First-principles data

crystal; system; functional; remark; result
amorphous Al2O3 between W(110) electrodes with 6.2 more O per nm²; "added O atom (bonded to 1 Al at 1.82 Å and 3 W at 2.02 to 2.36 Å; 1.3 Å outside the electrode's outer plane) at interstitial O (1.3 Å outside the electrode's outer plane) in a stack"; r2SCAN ΔSCF; "atoms' shifts narrowly missed their lab check; one small model of the interface; the stack has a lower, rebuilt form; the oxide's binding energies are probably too high"; O 1s CEBE (zero at E_F, scale calibrated to one measured line) 531.28 eV
hydroxylated α-Al2O3(0001), with 15.3 bridging OH per nm²; "O atom (in a molecule with no bond to the surface; bonded to C and Si; accepting an H bond from O; one of 3 alike) of intact adsorbed SiPh(OMe)3, coverage 0.73 per nm²"; PBEsol ΔSCF on r2SCAN+rVV10 geometries; its lab check passed, but had no case like this; "binding energy E_b of the oxygen 1s level with respect to the vacuum level of the surface without adsorbates (calibrated to one measured line) 537.51 eV; O 1s core-level shift with respect to the substrate line 3.17 eV"
bare Cu(100) slab; "O atom (bonded to C, and to Cu of the surface; accepting an H bond from O) of intact adsorbed acetylacetone (enol), coverage = 0.99/nm2"; RPBE ΔSCF on r2SCAN+rVV10 geometries; its lab check passed, but had no case like this; binding energy of the O 1s photoemission line (zero at the Fermi level, calibrated using one measured line) 530.75 eV
Ge(100)-(2×1), with one OH and one H on each dimer, and every OH on the same side of the row; "O atom (in HO4Ru; bonded to Ru) of reacted RuO4 (turned into HO4Ru (with H from the slab, on Ge)), coverage 0.78 per nm²"; HSE06 ΔSCF on r2SCAN+rVV10 geometries; "its lab check passed, but had no case like this; other products may be lower; less sure, as electrons probably drifted into a level that the hole pulls down"; binding energy E_b of the oxygen 1s level with respect to the vacuum level of the surface without adsorbates (calibrated to one measured line) 535.15 eV
aminated monoclinic HfO2(001), with 3.8 bridging NH2 and 3.8 bridging OH per nm²; "surface O atom (bonded to 2 Hf, and to C of the adsorbate; accepting an H bond from O; 0.3 Å below the adsorbate-free surface's top heavy atom) beside intact adsorbed CO2, coverage 0.95 per nm²"; PBEsol ΔSCF on r2SCAN+rVV10 geometries; "its lab check passed, but had no case like this; the surface is metastable, as it has a lower form; at best metastable, as a reacted form is lower"; "binding energy E_b of the oxygen 1s level with respect to the vacuum level of the surface without adsorbates (calibrated to one measured line) 536.22 eV; O 1s core-level shift with respect to the substrate line 1.41 eV"
hydroxylated cubic bixbyite In₂O₃(111) (3.4 bridging OH/nm²); "surface O atom (bonded to Mo of the adsorbate; 3.5 Å above the adsorbate-free surface's top heavy atom) beside reacted MoF6 (split into F5MoO (with O from the slab, on In) and F (on In)), coverage = 0.56/nm2"; r2SCAN ΔSCF on r2SCAN+rVV10 geometries; "its lab check passed, but had no case like this; other products may be lower; less sure, as electrons probably drifted into a level that the hole pulls down"; "binding energy E_b of the oxygen 1s level with respect to the vacuum level of the surface without adsorbates (calibrated to one measured line) 536.35 eV; O 1s core-level shift with respect to the substrate line 2.48 eV; final-state contribution to the O 1s core-level shift relative to the substrate peak 0.01 eV"
AlN(10-10), with one OH on each top Al and one H on each top N; "surface O atom (bonded to H and Al, and to Si of the adsorbate; donating an H bond to O; level with the adsorbate-free surface's top heavy atom; one of 2 alike) beside intact adsorbed SiCl4, coverage 1.08 per nm²"; PBEsol ΔSCF on r2SCAN+rVV10 geometries; "its lab check passed, but had no case like this; the surface is metastable, as it has a lower form; at best metastable, as a reacted form is lower"; binding energy E_b of the oxygen 1s level with respect to the vacuum level of the surface without adsorbates (calibrated to one measured line) 537.54 eV
bare Ru(0001); O atom (bonded to C and Si) of intact adsorbed Si(nPr)(OMe)3, coverage 0.63 per nm²; r2SCAN ΔSCF on r2SCAN+rVV10 geometries; its lab check passed, but had no case like this; binding energy of the O 1s photoemission line (zero at the Fermi level, calibrated using one measured line) 533.11 eV
hydroxylated (001) surface of monoclinic ZrO₂ with 7.5 bridging OH groups per nm²; "surface O atom (bonded to 2 Zr, and to Hf of the adsorbate; 0.7 Å below the adsorbate-free surface's top heavy atom; one of 2 alike) beside the adsorbed product of the step O-Hf(NMe2)3* + H2O → O-Hf(NMe2)2(OH)* + HNMe2 (earlier: Hf(NMe2)4 binds at O-H and loses NMe2 as HNMe2), coverage = 0.93/nm2"; PBEsol ΔSCF on r2SCAN+rVV10 geometries; "its lab check passed, but had no case like this; the product may have lower forms"; "binding energy E_b of the oxygen 1s level with respect to the vacuum level of the surface without adsorbates (calibrated to one measured line) 534.76 eV; O 1s core-level shift with respect to the substrate line -0.37 eV"
bare InP(110) surface; O atom (bonded to P of the surface) of adsorbed atomic O, coverage = 0.68/nm2; HSE06 ΔSCF on r2SCAN+rVV10 geometries; its lab check passed, but had no case like this; binding energy E_b of the oxygen 1s level with respect to the vacuum level of the surface without adsorbates (calibrated to one measured line) 533.81 eV
hydroxylated h-La₂O₃(0001) with 10.0 OH nm⁻²; "surface O atom (bonded to 2 La, and to Ti of the adsorbate; level with the adsorbate-free surface's top heavy atom; one of 2 alike) beside the adsorbed product of the step O-H* + O-Ti(NMe2)3* → (O)2Ti(NMe2)2* + HNMe2 (earlier: Ti(NMe2)4 binds at O-H and loses NMe2 as HNMe2), coverage = 0.83/nm2"; r2SCAN ΔSCF on r2SCAN+rVV10 geometries; "its lab check passed, but had no case like this; one of several forms of this termination; the surface is metastable, as it has a lower form; the product may have lower forms; a little less sure, as it converged slowly"; binding energy E_b of the oxygen 1s level with respect to the vacuum level of the surface without adsorbates (calibrated to one measured line) 533.15 eV
β-Si₃N₄(0001) surface with 6.0 OH and 6.0 NH groups per nm²; "surface O atom (bonded to H and Si, and to Mg of the adsorbate; donating an H bond to N; level with the adsorbate-free surface's top heavy atom) beside intact adsorbed MgCp2, coverage = 0.67/nm2"; PBEsol ΔSCF on r2SCAN+rVV10 geometries; "its lab check passed, but had no case like this; the surface is metastable, as it has a lower form"; binding energy E_b of the oxygen 1s level with respect to the vacuum level of the surface without adsorbates (calibrated to one measured line) 537.96 eV
low-cristobalite SiO₂ (101) facet carrying trimethylsilyloxy groups at 2.4/nm² and OH at 2.4/nm²; "surface O atom (bonded to H and Si, and to Nb of the adsorbate; 3.3 Å below the adsorbate-free surface's top heavy atom) beside intact adsorbed NbCl5, coverage = 0.61/nm2"; PBEsol ΔSCF on r2SCAN+rVV10 geometries; "its lab check passed, but had no case like this; one of several forms of this termination"; "binding energy E_b of the oxygen 1s level with respect to the vacuum level of the surface without adsorbates (calibrated to one measured line) 538.50 eV; O 1s core-level shift with respect to the substrate line 1.28 eV"
amorphous InGaZnO₄ bearing 6.9 OH groups per square nanometer; "O atom (in Br2HOSn; bonded to H and Sn, and to Ga of the surface) of the adsorbed product of the step O-SnBr3* + H2O → O-SnBr2(OH)* + HBr (earlier: SnBr4 binds at O-H and loses Br as HBr), coverage = 0.86/nm2"; PBEsol ΔSCF on r2SCAN+rVV10 geometries; "its lab check passed, but had no case like this; one small patch, and a learned potential made the glass; the surface is metastable, as it has a lower form; the product may have lower forms"; "binding energy E_b of the oxygen 1s level with respect to the vacuum level of the surface without adsorbates (calibrated to one measured line) 536.92 eV; O 1s core-level shift with respect to the substrate line 2.28 eV"
Si(100)-(2×1), with one OH and one H on each dimer, and every OH on the same side of the row; "O atom (in a molecule with no bond to the surface; bonded to H and S; donating an H bond to O) of intact adsorbed MeSO3H, coverage 0.85 per nm²"; HSE06 ΔSCF on r2SCAN+rVV10 geometries; "its lab check passed, but had no case like this; the surface is metastable, as it has a lower form; at best metastable, as a reacted form is lower"; binding energy E_b of the oxygen 1s level with respect to the vacuum level of the surface without adsorbates (calibrated to one measured line) 538.20 eV
TiN(111) with a full NH adlayer extending the nitrogen sublattice; "O atom (bonded to O, and to Ti of the surface; one of 2 alike) of intact adsorbed O3, coverage = 1.08/nm2"; RPBE ΔSCF on r2SCAN+rVV10 geometries; "its lab check passed, but had no case like this; an idealized termination; at best metastable, as a reacted form is lower; a bond of the surface opens"; binding energy of the O 1s photoemission line (zero at the Fermi level, calibrated using one measured line) 531.11 eV